Task: estimate the DFT-r2SCAN result for a free-standing 2D crystal of rhodium manganese telluride (RhMn₃Te₈) (R3̄m) (N = 2 layers).
Answer: WF 4.99 eV